Computed values

At the r²SCAN+rVV10 with HSE06 band edges level, the cubic RhSi(100)/cubic YN(100) interface (remark: this method failed a lab check: a barrier's change between two metals on one substrate) shows a Schottky barrier height for electrons of -0.21 eV and a Schottky barrier height for holes of 1.27 eV.
At the r²SCAN with HSE06 band edges level, the Ag3In/AlGaN2(000-1) contact (remark: this method failed its lab check) shows a Schottky barrier height for electrons of 2.84 eV and a Schottky barrier height for holes of 1.34 eV.
At the r²SCAN+rVV10 with HSE06 band edges level, the trigonal Ta2C(0001)/tetragonal AgGaSe2(103) interface (remark: this method failed a lab check: a barrier's change between two metals on one substrate) shows a Schottky barrier height for electrons of 0.14 eV and a Schottky barrier height for holes of 1.25 eV.
According to r²SCAN with HSE06 band edges, the Gd/BAs(001) contact (remark: this method failed a lab check: a barrier's change between two contacts on one III–V crystal; this method failed a lab check: a barrier's change between two nitrides or other such compounds on Si or Ge; 4f levels left out) has a Schottky barrier height for electrons of 1.18 eV and a Schottky barrier height for holes of 0.58 eV.
At the r²SCAN+rVV10 with HSE06 band edges level, the hexagonal ScB2(11-20)/monoclinic AlGa3N4(010) [wurtzite (11-20)] interface (remark: this method failed a lab check: a barrier's change between two metals on one substrate) shows a Schottky barrier height for electrons of 0.81 eV and a Schottky barrier height for holes of 2.92 eV.
According to r²SCAN with HSE06 band edges, La2Sb on Cd2SeTe(110) (remark: this method failed its lab check) has a Schottky barrier height for electrons of -0.37 eV and a Schottky barrier height for holes of 1.47 eV.
According to r²SCAN+rVV10 with HSE06 band edges, CoAl(110) on Al2O3(100) (β-gallia structure) has a Schottky barrier height for electrons of 2.79 eV.
According to r²SCAN with HSE06 band edges, the IrSi/Si(111) contact, with segregated O (remark: this method failed its lab check) has a Schottky barrier height for electrons of 0.79 eV and a Schottky barrier height for holes of 0.32 eV.
At the r²SCAN with HSE06 band edges level, W2B on F-terminated diamond(110) (remark: this method failed its lab check) shows a Schottky barrier height for electrons of 1.48 eV and a Schottky barrier height for holes of 3.82 eV.
At the r²SCAN with HSE06 band edges level, the Pt3Ga/N-terminated diamond(100) contact (remark: this method failed its lab check) shows a Schottky barrier height for electrons of 3.23 eV and a Schottky barrier height for holes of 2.07 eV.
At the r²SCAN+rVV10 with HSE06 band edges level, the orthorhombic Cu2SnTe3(101)/trigonal Ho2O2Se(0001) interface (remark: this method failed a lab check: a barrier's change between two metals on one substrate; 4f levels left out) shows a Schottky barrier height for electrons of 2.12 eV and a Schottky barrier height for holes of 0.84 eV.
At the HSE level, S substituting for Si at the NiSi2(001)/Si(001) interface (1.69×10¹⁴ per cm²) (remark: a lone dopant may differ; an idealized interface; the same calculation in r2SCAN failed its lab check) shows an electron injection barrier at the contact of 0.33 eV and a valence-band Schottky barrier of 0.82 eV.